According to optB88-vdW//rev-vdW-DF2, (CH3)2NNH2* dissociation into N(CH3)2* and NH2* on O-precovered Mo(110) (10.7 O/nm²) (surface cell area 1.12 nm²) (remark: the same calculation in rev-vdW-DF2 missed its lab check on clean surfaces' barriers; the layer has a lower arrangement that the search missed; any barrier to entering the layer is left out) has an E<sub>TS</sub> relative to the gas-phase reactant of -1.33 eV.
At the r²SCAN+rVV10//rev-vdW-DF2 level, the reaction HCOOH* → HCOO* + H* on Ru(0001) precovered with 0.6 p-cymene per nm² (1.59 nm² cell, cymene: p-cymene) (remark: the same calculation in rev-vdW-DF2 missed its lab check on clean surfaces' barriers; any barrier to entering the layer is left out) shows an E<sub>TS</sub> relative to the gas-phase reactant of -0.71 eV.
According to RPBE//rev-vdW-DF2, Si<sub>2</sub>H<sub>6</sub>(ads) → SiH<sub>3</sub>SiH<sub>2</sub>(ads) + H(ads) on NbSi<sub>2</sub>(10-12) (Si termination, F precoverage 16.3 nm⁻²) (surface cell area 1.53 nm²) (remark: the layer has a lower arrangement that the search missed; the surface itself rearranges; the layer rearranges into a higher form than its reference, and a lower one may exist; may include a further rebuilding of the surface) has an E<sub>TS</sub> relative to the gas-phase reactant of 2.05 eV.
According to optB88-vdW//rev-vdW-DF2, the reaction HI* → H* + I* on Rh(111) precovered with 1.9 (Cp) per nm² (surface cell area 1.57 nm²) (remark: the same calculation in rev-vdW-DF2 missed its lab check on clean surfaces' barriers; any barrier to entering the layer is left out; the saddle is mainly another motion than the bond's breaking) has an E<sub>TS</sub> relative to the gas-phase reactant of -0.60 eV.
According to optB88-vdW//rev-vdW-DF2, the reaction Al(CH3)2Cl* → Al(CH3)2* + Cl* on Al-terminated RuAl(100) precovered with 2.5 acac per nm² (1.61 nm² cell, acac: acetylacetonate) (remark: the same calculation in rev-vdW-DF2 missed its lab check on clean surfaces' barriers; the saddle has no imaginary mode on a rigid slab; any barrier to entering the layer is left out) has an E<sub>TS</sub> relative to the gas-phase reactant of -0.90 eV.
At the RPBE//rev-vdW-DF2 level, H loss from SiH<sub>3</sub>Cl* to give SiH<sub>2</sub>Cl* and H* on the Si-terminated (112) facet of tetragonal-phase MoSi<sub>2</sub> already carrying 16.9 F adatoms per nm² (surface cell area 1.24 nm²) (remark: the layer has a lower arrangement that the search missed; the surface itself rearranges; the layer rearranges into a higher form than its reference, and a lower one may exist; may include a further rebuilding of the surface) shows an E<sub>TS</sub> relative to the gas-phase reactant of 2.67 eV.
According to RPBE//rev-vdW-DF2, the reaction Ni(iPr-amd)2* → Ni(CH3CH(CH3)NC(CH2)NCH(CH3)CH3)(iPr-amd)* + H* on Ni/Si-terminated NiSi(111) precovered with 3.9 Cl per nm² (1.54 nm² cell, iPr-amd: N,N'-diisopropylacetamidinate) (remark: the saddle has no imaginary mode on a rigid slab; the surface itself rearranges; the layer rearranges into a higher form than its reference, and a lower one may exist; the search may have missed a lower arrangement of the layer) has an E<sub>TS</sub> relative to the gas-phase reactant of 3.64 eV.
According to RPBE//rev-vdW-DF2, the surface reaction IrF<sub>6</sub>_ads → IrF<sub>5</sub>_ads + F_ads on Ir(211) with 7.3 × 10¹⁴ cm⁻² of preadsorbed CO (surface cell area 1.09 nm²) (remark: the layer has a lower arrangement that the search missed; the barrier may be too high, as the path starts above the reactants' lowest state; the layer rearranges into a higher form than its reference, and a lower one may exist; any barrier to entering the layer is left out) has an E<sub>TS</sub> relative to the gas-phase reactant of 0.16 eV.
At the rev-vdW-DF2 level, the surface reaction Al(CH<sub>3</sub>)<sub>3</sub>(a) → Al(CH<sub>3</sub>)<sub>2</sub>(a) + CH<sub>3</sub>(a) on Al-terminated Al<sub>3</sub>Ti(110) with Br preadsorbed at 8.6 atoms nm⁻² (surface cell area 1.4 nm²) (remark: this method missed its lab check on clean surfaces' barriers; the layer has a lower arrangement that the search missed; the surface itself rearranges; counts from the reactant's rearranged layer; the top may be too high, as its layer is in a higher form than the reactant's; may include a further rebuilding of the surface; any barrier to entering the layer is left out) shows an E<sub>TS</sub> relative to the gas-phase reactant of 0.23 eV.
At the RPBE//rev-vdW-DF2 level, the Ta(CH<sub>3</sub>)<sub>3</sub>Cl<sub>2</sub>* → Ta(CH<sub>2</sub>)(CH<sub>3</sub>)<sub>2</sub>Cl<sub>2</sub>* + H* step on Si-terminated TaSi<sub>2</sub>(10-12) at a CH<sub>3</sub> precoverage of 6.5 nm⁻² (surface cell area 1.53 nm²) (remark: the surface itself rearranges; the layer rearranges into a higher form than its reference, and a lower one may exist; a lower path, on which other bonds change too, may exist) shows an E<sub>TS</sub> relative to the gas-phase reactant of 4.30 eV.
According to RPBE//rev-vdW-DF2, the reaction cyclo[CH2CH2CH2CH2CH2]* → cyclo[CH2CH2CH2CH2CH]* + H* on Al-terminated Ni2Al3(10-11) has an E<sub>TS</sub> relative to the gas-phase reactant of 1.28 eV.
According to r²SCAN+rVV10//rev-vdW-DF2, the reaction SiH3N(CH3)2* → SiH2N(CH3)2* + H* on Si-terminated Mo3Si(110) precovered with 17.7 Mo per nm² (1.35 nm² cell) (remark: the same calculation in rev-vdW-DF2 missed its lab check on clean surfaces' barriers; the saddle is mainly another motion than the bond's breaking) has an E<sub>TS</sub> relative to the gas-phase reactant of -3.53 eV and a difference in gas-referenced transition-state energy between the covered and clean surfaces (covered − clean) of -1.23 eV.
According to optB88-vdW//rev-vdW-DF2, the reaction Ti(N(CH3)2)2Cl2* → Ti(N(CH3)2)2Cl* + Cl* on Si-terminated C54-TiSi2(111) precovered with 13.9 H per nm² (surface cell area 1.36 nm²) (remark: the same calculation in rev-vdW-DF2 missed its lab check on clean surfaces' barriers; the surface itself rearranges; may include a further rebuilding of the surface; any barrier to entering the layer is left out) has an E<sub>TS</sub> relative to the gas-phase reactant of 0.11 eV.
At the RPBE//rev-vdW-DF2 level, the reaction Al(acac)(CH3)2* → Al(CH3)2* + acac* on Al/Cu-terminated θ-CuAl2(101) (acac: acetylacetonate) (remark: the barrier may be far too high, as the path may not begin at the reactant's lowest pose; DFT didn't follow the whole path) shows an E<sub>TS</sub> relative to the gas-phase reactant of 1.16 eV.
According to r²SCAN+rVV10//rev-vdW-DF2, the reaction SiH2I2* → SiH2I* + I* on Co/Si-terminated CoSi(100) precovered with 5.1 I per nm² (1.17 nm² cell) (remark: the same calculation in rev-vdW-DF2 missed its lab check on clean surfaces' barriers; the layer rearranges into a higher form than its reference, and a lower one may exist; the search may have missed a lower arrangement of the layer; any barrier to entering the layer is left out; only an estimate, as no saddle converged; the slab's lower magnetic state isn't used) has an E<sub>TS</sub> relative to the gas-phase reactant of 0.85 eV.
According to r²SCAN+rVV10//rev-vdW-DF2, the reaction SiH3N(CH3)2* → N(CH3)2* + SiH3* on Ru/Si-terminated CsCl-type RuSi(110) precovered with 7.2 Cl per nm² (surface cell area 0.97 nm²) (remark: the same calculation in rev-vdW-DF2 missed its lab check on clean surfaces' barriers; the barrier may be too high, as the path starts above the reactants' lowest state; the layer rearranges into a higher form than its reference, and a lower one may exist; only an estimate, as no saddle converged) has an E<sub>TS</sub> relative to the gas-phase reactant of 1.62 eV and a difference in gas-referenced transition-state energy between the covered and clean surfaces (covered − clean) of 2.80 eV.
At the rev-vdW-DF2 level, the reaction Al(CH3)F2* → Al(CH3)F* + F* on Pt(111) (remark: this method missed its lab check; the top lies below the separated reactants or products) shows an E<sub>TS</sub> relative to the gas-phase reactant of -0.40 eV.
At the r²SCAN+rVV10//rev-vdW-DF2 level, the reaction SiH3Cl* → SiH2Cl* + H* on Si-terminated CoSi2(111) precovered with 2.7 Me-amd per nm² (1.49 nm² cell, Me-amd: N,N'-dimethylacetamidinate) (remark: the same calculation in rev-vdW-DF2 missed its lab check on clean surfaces' barriers; the layer has a lower arrangement that the search missed; any barrier to entering the layer is left out; DFT didn't follow the whole path) shows an E<sub>TS</sub> relative to the gas-phase reactant of -0.19 eV.
At the optB88-vdW//rev-vdW-DF2 level, the SiH<sub>3</sub>Cl* → SiH<sub>2</sub>Cl* + H* step on Si-terminated NiSi<sub>2</sub>(111) at a CH<sub>2</sub>CHCH<sub>2</sub> precoverage of 5.2 nm⁻² (surface cell area 1.15 nm²) (remark: the same calculation in rev-vdW-DF2 missed its lab check on clean surfaces' barriers; the layer has a lower arrangement that the search missed; the surface itself rearranges; the layer rearranges into a higher form than its reference, and a lower one may exist; the search may have missed a lower arrangement of the layer) shows an E<sub>TS</sub> relative to the gas-phase reactant of 1.18 eV and a difference in gas-referenced transition-state energy between the covered and clean surfaces (covered − clean) of 0.97 eV.
At the RPBE//rev-vdW-DF2 level, the reaction Al(CH3)3* → Al(CH3)2* + CH3* on Al-terminated Al3Ta(110) precovered with 8.6 CH3O per nm² (1.4 nm² cell) (remark: the layer has a lower arrangement that the search missed; the saddle has no imaginary mode on a rigid slab; the surface itself rearranges; the layer rearranges into a higher form than its reference, and a lower one may exist; getting through the layer probably has a higher barrier) shows an E<sub>TS</sub> relative to the gas-phase reactant of 3.90 eV.
According to rev-vdW-DF2, the reaction SiCl4* → SiCl3* + Cl* on Si-terminated tetragonal WSi2(112) precovered with 14.5 Si per nm² (1.24 nm² cell) (remark: this method missed its lab check on clean surfaces' barriers; the search may have missed a lower arrangement of the layer; the saddle is mainly another motion than the bond's breaking) has an E<sub>TS</sub> relative to the gas-phase reactant of 0.00 eV.
At the optB88-vdW//rev-vdW-DF2 level, Ni(CH<sub>2</sub>CHCH<sub>2</sub>)<sub>2</sub>* → Ni(CH<sub>2</sub>CHCH<sub>2</sub>)* + CH<sub>2</sub>CHCH<sub>2</sub>* on Al/Ni-terminated NiAl(110) with 22.4 Ni/nm² preadsorbed (surface cell area 0.94 nm²) (remark: the same calculation in rev-vdW-DF2 missed its lab check on clean surfaces' barriers; the barrier may be too high, as the path starts above the reactants' lowest state; the saddle has no imaginary mode on a rigid slab; the surface itself rearranges; the layer rearranges into a higher form than its reference, and a lower one may exist; the saddle is mainly another motion than the bond's breaking) shows an E<sub>TS</sub> relative to the gas-phase reactant of -3.08 eV.
According to r²SCAN+rVV10//rev-vdW-DF2, the reaction SiI3N(CH3)2* → SiI2N(CH3)2* + I* on Si-terminated HfSi(210) (axes b < c < a) (remark: the same calculation in rev-vdW-DF2 missed its lab check; it probably has a faster way to split; further bonds break past the saddle) has an E<sub>TS</sub> relative to the gas-phase reactant of -2.34 eV.